DFT results

Q: What does PBE0-D3(BJ)//ωB97X-D3(BJ) give for dissociative ionization of gaseous Co(SiCl3)(CO)4 by electron impact to give Co(CO)4 + SiCl3⁺ + 2 e⁻ (remark: not checked against measurements; the double hybrid and the other functionals disagree)?
A: The thermochemical threshold energy at 0 K is 10.40 eV.

Q: What does B2GP-PLYP-D3(BJ)//ωB97X-D3(BJ) give for the gas-phase dissociative ionization e⁻ + MnMe(CO)4 → Mn(CO)4⁺ + CH3 + 2 e⁻ (remark: not checked against measurements; a ground state's spin is unsure)?
A: The thermochemical threshold energy at 0 K is 10.29 eV.

Task: estimate the PBE0-D3(BJ)//ωB97X-D3(BJ) result for the gas-phase dissociative ionization e⁻ + RhCp(CO)(OH2) → RhCp(CO)⁺ + H2O + 2 e⁻ (remark: not checked against measurements).
Answer: thermochemical threshold energy at 0 K 7.49 eV

Q: What does PBE0-D3(BJ)//ωB97X-D3(BJ) give for the electron-attachment-induced cleavage of vapor-phase CHFCl2 into neutral CHFCl and the atomic chlorine anion (remark: not checked against measurements)?
A: The thermochemical threshold energy at 0 K is -0.17 eV.

Q: What does ωB97M-V//ωB97X-D3(BJ) give for the gas-phase ion-pair formation e⁻ + Hf(vinyl)(OMe)3 → Hf(vinyl)(OMe)2⁺ + OCH3⁻ + e⁻ (remark: not checked against measurements)?
A: The thermochemical threshold energy at 0 K is 9.51 eV.

Q: What does CCSD(T)//ωB97X-D3(BJ) give for cleavage of the AlH–vinyl bond upon electron attachment to the isolated molecule to give AlH and the C2H3⁻ anion (remark: not checked against measurements)?
A: The thermochemical threshold energy at 0 K is 1.63 eV.

Task: estimate the B2GP-PLYP-D3(BJ)//ωB97X-D3(BJ) result for the gas-phase dissociative electron attachment e⁻ + TaF3Cl → TaF3⁻ + Cl (remark: not checked against measurements).
Answer: thermochemical threshold energy at 0 K 3.40 eV

Q: What does ωB97M-V//ωB97X-D3(BJ) give for the gas-phase ion-pair formation e⁻ + HN3 → N2H⁻ (as loosely held pieces) + N⁺ + e⁻ (parent molecule: hydrazoic acid) (remark: not checked against measurements)?
A: The thermochemical threshold energy at 0 K is 17.79 eV.

Task: estimate the B2GP-PLYP-D3(BJ)//ωB97X-D3(BJ) result for dissociative ionization of gaseous Ir(C2H4)(CO) by electron impact to give Ir(C2H4) + CO⁺ + 2 e⁻ (remark: not checked against measurements).
Answer: thermochemical threshold energy at 0 K 16.50 eV

Task: estimate the PBE0-D3(BJ)//ωB97X-D3(BJ) result for the gas-phase dissociative electron attachment e⁻ + InMe2I → InMe2 + I⁻ (remark: not checked against measurements).
Answer: thermochemical threshold energy at 0 K 0.22 eV

Task: estimate the r2SCAN-D4//ωB97X-D3(BJ) result for the reaction ZrOBr2(g) + e⁻ → ZrOBr⁺(g) + Br⁻(g) + e⁻ (remark: not checked against measurements).
Answer: thermochemical threshold energy at 0 K 8.24 eV

Q: What does ωB97M-V//ωB97X-D3(BJ) give for the gas-phase dissociative electron attachment e⁻ + In(iPr)2 → In(iPr)⁻ + iPr (remark: not checked against measurements)?
A: The thermochemical threshold energy at 0 K is 0.55 eV.

Q: What does PBE0-D3(BJ)//ωB97X-D3(BJ) give for the electron-attachment-induced cleavage of vapor-phase YFCl2 into neutral YCl2 and the atomic fluorine anion (remark: not checked against measurements)?
A: The thermochemical threshold energy at 0 K is 3.41 eV.

Task: estimate the ωB97M-V//ωB97X-D3(BJ) result for the gas-phase dissociative ionization e⁻ + dmap → CH2NMe2⁺ + MeCHO + 2 e⁻ (parent molecule: 1-dimethylamino-2-propoxyl radical) (remark: not checked against measurements).
Answer: thermochemical threshold energy at 0 K 5.48 eV

Q: What does ωB97M-V//ωB97X-D3(BJ) give for the gas-phase electron-impact dissociative ionization e + Pt(CO)2(NH3) → Pt(CO)2⁺ + NH3 + 2e (remark: not checked against measurements)?
A: The thermochemical threshold energy at 0 K is 9.16 eV.

Task: estimate the ωB97M-V//ωB97X-D3(BJ) result for the gas-phase ion-pair formation e⁻ + ReO3(NH2) → ReO2(NH2)⁺ + O⁻ + e⁻ (remark: not checked against measurements).
Answer: thermochemical threshold energy at 0 K 13.20 eV

Q: What does PBE0-D3(BJ)//ωB97X-D3(BJ) give for the gas-phase dissociative ionization e⁻ + SiH3(NEt2) → SiH2(NEt2) + H⁺ + 2 e⁻ (remark: not checked against measurements)?
A: The thermochemical threshold energy at 0 K is 17.19 eV.

Task: estimate the CCSD(T)//ωB97X-D3(BJ) result for the gas-phase dissociative electron attachment e⁻ + P(tBu)Cl2 → PCl2⁻ + tBu (remark: not checked against measurements).
Answer: thermochemical threshold energy at 0 K 1.22 eV

Q: What does r2SCAN-D4//ωB97X-D3(BJ) give for dissociative electron ionisation of an isolated SiF(NH2)3 molecule into Si(NH2)3⁺, atomic fluorine and 2 outgoing electrons (remark: not checked against measurements)?
A: The thermochemical threshold energy at 0 K is 12.33 eV.

Q: What does PBE0-D3(BJ)//ωB97X-D3(BJ) give for the gas-phase ion-pair formation e⁻ + AlMe3(NHMe2) → AlMe3⁻ + HNMe2⁺ + e⁻ (remark: not checked against measurements)?
A: The thermochemical threshold energy at 0 K is 9.20 eV.

Task: estimate the PBE0-D3(BJ)//ωB97X-D3(BJ) result for the gas-phase dissociative ionization e⁻ + n-Si4H10 → SiH3SiH2SiH2SiH2 + H⁺ + 2 e⁻ (parent molecule: tetrasilane) (remark: not checked against measurements).
Answer: thermochemical threshold energy at 0 K 17.19 eV

Task: estimate the CCSD(T)//ωB97X-D3(BJ) result for the electron-attachment-induced cleavage of vapor-phase ZrF2(NH2) into neutral ZrF(NH2) and the atomic fluorine anion (remark: not checked against measurements; a ground state's spin is unsure).
Answer: thermochemical threshold energy at 0 K 3.73 eV

Task: estimate the ωB97M-V//ωB97X-D3(BJ) result for the gas-phase ion-pair formation e⁻ + Si(nPr)Cl2 → Si(nPr)Cl⁺ + Cl⁻ + e⁻ (remark: not checked against measurements).
Answer: thermochemical threshold energy at 0 K 7.89 eV

Task: estimate the ωB97M-V//ωB97X-D3(BJ) result for the ion-pair process e⁻ + Ti(SiH3)Cl3 → [TiCl3]⁻ + [SiH3]⁺ + e⁻ (gas phase) (remark: not checked against measurements; unsure, as CCSD(T) disagrees).
Answer: thermochemical threshold energy at 0 K 7.39 eV